DFT results

PBEsol+U run on LiCd2GaSe4 [I-42m] finished: harmonic mean of the directional hole effective masses = 0.317 m₀
rev-vdW-DF2 run on Sc2BiSbTe6 [Pm] finished: harmonic mean of the directional hole effective masses = 0.447 m₀
GGA-PBEsol run on Zn3BiI3 [Pm] (remark: doubtful: the gap is so narrow that the bands may be inverted) finished: harmonic mean of the directional hole effective masses = 0.080 m₀
DFT-LDA run on AgCuHgSiS4 [I-4] (remark: doubtful: the gap is so narrow that the bands may be inverted) finished: harmonic mean of the directional hole effective masses = 0.229 m₀
r2SCAN+D4 run on Sr2CaO3 [P-3m1] finished: harmonic mean of the directional hole effective masses = 0.892 m₀
r2SCAN+rVV10 run on TiSnPtSe6 [P312] finished: harmonic mean of the directional hole effective masses = 0.587 m₀
r²SCAN run on Cs4Li4SeS3 [Cm] finished: harmonic mean of the directional hole effective masses = 1.467 m₀
HSE run on MgCdZn2S4 [I-42m] finished: harmonic mean of the directional hole effective masses = 0.476 m₀